DFT results

- interstitial H in a non-crystalline In-Sn-Zn mixed oxide (In:Sn:Zn = 1:1:1 by moles of metal), mean over sites: HISS (remark: a learned potential made the glass; not checked against measurements; leaves out levels buried in the valence band, so may be too shallow; some of its traps are shallow in r2SCAN, and may ionise in a larger cell) filled Kohn–Sham defect state relative to the conduction-band bottom, charge -1, hydroxyl neighbouring two trapped electrons -1.16 eV
- B_Si near the interface of HfO₂/SiO₂ on Si₀.₇₅Ge₀.₂₅(001) strained to the lattice constant of Si, 0.0 Å into the Si0.75Ge0.25 from interface 1, the upper (001) face of Si0.75Ge0.25 against SiO2: DFT (r2SCAN) (remark: one site in one model; the same calculation in HSE06 missed its lab check) E(0/-1) − EV, with EV of Si₀.₇₅Ge₀.₂₅ 0.16 eV
- the aqueous cleavage of the Ti-O bond of Ti(OH)3-OTi(OH)3 (a cluster model of TiO2) by OH⁻, 2 further explicit waters, etchant at 1 mol/L, hydrolysis: LC-ωPBE-D3(BJ)/SMD//B3LYP-D4 (remark: this method missed its lab check; the change with temperature is unreliable; the metal has fewer neighbors than in many solids, so may react far more easily than its film; the metal may hold too few waters; ωB97M-V's barriers on metals are below measured ones; forms with a further bridge, which can be much lower, were left out) log10 k (Eyring, per bond, k in s⁻¹, 80 °C, 1 M etchant) 7.5
- Zn in place of one Al atom 2.1 Å below the Al/Ru-terminated RuAl(110) surface: BEEF-vdW on rescaled rev-vdW-DF2 geometries (remark: the same calculation in rev-vdW-DF2 missed its lab check on pure metals) Zn_Al defect formation energy with chemical potentials from solid Zn and solid Al 1.66 eV, solute segregation energy (zero at the corresponding site 4.2 Å deep, negative where this site is more stable) 0.00 eV